amorphous In-Zn oxide (In:Zn = 1:1), Zn atom (neighbours O at 1.93, 1.94, 2.05 and 2.05 Å; H at 1.87 Å; nearest metal Zn at 2.85 Å; 1.87 Å from the defect) at interstitial H (charge 0; as H on metal; nearest metals Zn at 1.7 Å, Zn at 1.9 Å, Zn at 2.5 Å, Zn at 3.1 Å and Zn at 3.1 Å) / LAK on r²SCAN geometries (remark: a learned potential made the glass; the structure isn't a minimum in HSE06; this form is never the stable one in HSE06) / l = 0 component of the spin population in the atom's PAW augmentation sphere -0.009 electrons / p component of the local spin magnetization in the PAW sphere -0.002 electrons / d-projected spin population within the atomic PAW sphere 0.055 electrons
CH3NH* → CH2NH* + H* on the Si-terminated tetragonal WSi2(112) surface / optB88-vdW//rev-vdW-DF2 (remark: the same calculation in rev-vdW-DF2 missed its lab check) / transition-state energy relative to the adsorbed reactant 1.25 eV
Cl/Si(001)-(2×1), Cl-covered everywhere but the reaction site, reaction C2H4(g) → C2H4* (addition to dangling bonds; one C atom bonds to each site) at the two atoms of one dimer (bare Ge and bare Ge), in-plane supercell area 2.36 nm² / ωB97M-V//r²SCAN+rVV10 (remark: not checked against measurements) / adsorption energy before reaction (negative if bound) -1.05 eV / energy of the product relative to the separated reactants -1.76 eV
Si (Fd-3m, cubic), ordered substitutional alloy with C occupying 1/32 of the Si sites, neutral Si31C supercell, space group I-43m, uniaxial tension along [111], all other stress components relaxed / RPBE (remark: not checked against measurements; earlier instabilities weren't tested; the crystal gives way abruptly) / ideal tensile strength σ_ideal at the first Cauchy stress maximum 16.4 GPa / engineering strain at the peak of the tensile stress–strain curve 12.2 %
Lu-doped rocksalt AlN with 50% of the cation sites substituted, zero pressure, one Al24Lu24N48 SQS / r²SCAN (remark: not checked against measurements) / a-axis length 4.475 Å
amorphous In-Ga-Zn oxide (In:Ga:Zn = 1:3:6), O atom (bonded to 1 In and 3 Zn at 1.94 to 2.08 Å), defect-free, quenched sample 2 / HSE06 on r²SCAN geometries (remark: such values missed their lab check; a learned potential made the glass) / ¹⁷O QCC (C_Q) 1.44 MHz
the aqueous cleavage of the B-O bond of B(OH)2-OSi(OH)3 (a cluster model of borosilicate glass) by NH3, 3 further explicit waters, etchant at 1 mol/L, associative path / PBE0-D3(BJ)/SMD//B3LYP-D4 (remark: this method missed its lab check) / free energy of the product complex with respect to the isolated reactants at 25 °C 10.7 kJ/mol
free-standing (011) slab of polar orthorhombic (Pca21) Hf0.5Zr0.5O2 with 8 cation layers, polar axis c, Hf and Zr in alternate planes, at -3% biaxial strain, bare, faces named by its polarization as cut / one-shot HSE06 on r²SCAN+rVV10 orbitals and geometries (remark: not checked against measurements; the film left that phase as it relaxed, and what it became depends on the search) / (E_slab − N·E_bulk)/(2A), with E_bulk at the same strain as the slab 1.133 J m⁻² / formation energy from unstrained monoclinic (P21/c) bulk 452.8 meV per cation
a-InGaZnO4 at a low density of 4.75 g/cm³, Zn atom (bonded to 4 O; 2.75 Å from the defect) at an O vacancy holding one H (charge -1; as H on metal; the missing O was bonded to 1 In and 2 Ga; nearest metals Ga at 1.6 Å, Ga at 1.8 Å, In at 2.3 Å, Zn at 3.2 Å and Zn at 3.2 Å) / HSE06 on r²SCAN geometries (remark: such values missed their lab check; a learned potential made the glass; metals trap two of the electrons, and in HSE06 such forms are almost never as stable as charge +1) / zinc-67 quadrupolar coupling C_Q 22.7 MHz
the gas-phase reaction BH2Br → BH2 + Br / a collision-limit estimate on r²SCAN-D4//PBE0-D3(BJ) (remark: not checked against measurements) / log10 of the upper limit to the high-pressure-limit rate constant (s⁻¹) at 200 °C -31.8 / log10 of the upper limit to the high-pressure-limit rate constant (s⁻¹) at 300 °C -23.4 / log10 of the upper limit to the high-pressure-limit rate constant (s⁻¹) at 400 °C -17.4
atomic fluorine adsorbed as a layer on Si-terminated CoSi2(111), slab cell with a surface area of 1.12 nm² / rev-vdW-DF2 (remark: not checked against measurements; lies above a mixture of thinner and denser layers in rev-vdW-DF2) / mean formation energy per adsorbate at 3.6 per nm², against F2(g) -3.87 eV / mean formation energy per adsorbate at 5.4 per nm², against F2(g) -3.90 eV
monoclinic HfO2 (P21/c), interstitial Mo, net spin 2 μB at charge +2 and 1 μB at charge +1, in a metastable form at charge +1 / HSE (remark: the host also self-traps holes; such values missed their lab check) / free-to-bound emission linewidth at 0 K (hole capture in charge state +1) 0.49 eV
gas-phase dissociation InF3(NHMe2)⁺ (in loosely held pieces) → InF3⁺ + HNMe2 / ωB97M-V//ωB97X-D3(BJ) (remark: not checked against measurements) / reaction energy for dissociation at 0 K 5.37 eV
F⁻-induced Ge–Si bond scission in the SiGe model cluster Ge(SiH3)F2-SiH3 in water, with 3 extra explicit water molecules and 1 M etchant, via an associative route / B3LYP-D4/C-PCM (remark: this method missed its lab check; B3LYP-D4 and ωB97M-V disagree, so the saddle may be misplaced; ωB97M-V's barriers for Ge and SiGe are far above those from measured etch rates) / Gibbs free energy rise ΔG (25 °C, between the two barrier-defining points of ωB97M-V) 164.1 kJ/mol
free-standing (111) slab of polar orthorhombic (Pca21) ZrO2 with 8 cation layers, polar axis ∥ c, surface O-to-F exchange (2 F per O) at a coverage of 4 exchanged O per 46 Å² on each face / r²SCAN+rVV10 (remark: not checked against measurements) / ECoN in cation layer 7 (numbered from the positive face of the polarization) 6.2 / ECoN in cation layer 8 (numbered from the positive face of the polarization) 6.6
conversion of [Si(OH)4] to [Si(C6H5O2)(OH)3] in water with uptake of C6H6O2 and release of H2O, ligand, in any protonation state: catecholate / PBE0-D3(BJ)/SMD//B3LYP-D4 with no outer waters (remark: not checked against measurements, and ωB97M-V/SMD's mean absolute error on binding constants is 8.1 log units) / logarithm of the equilibrium constant (log_10 K) at 25 °C -3.5